Computed values

With RPBE//rev-vdW-DF2, we obtain for atomic cobalt adsorbed as a layer on Si-terminated CoSi2(111) (surface cell area 1.12 nm²) (remark: not checked against measurements; the surface itself rearranges; at best metastable in rev-vdW-DF2; lies above a mixture of thinner and denser layers in rev-vdW-DF2; may include the slab's own magnetism) an E_form per adsorbate (mean, 13.5 nm⁻², μ_Co = bulk Co) of 0.25 eV and an E_form per adsorbate (mean, 16.1 nm⁻², μ_Co = bulk Co) of 0.26 eV.

With ωB97X-D3(BJ), we obtain for gaseous Si(NMe2)(OH) (name: (dimethylamido)(hydroxo)silicon) a Hirshfeld partial charge on silicon of 0.22 e, a Hirshfeld partial charge of the N(CH3)2 ligand of -0.07 e and an OH group charge (Hirshfeld) of -0.15 e.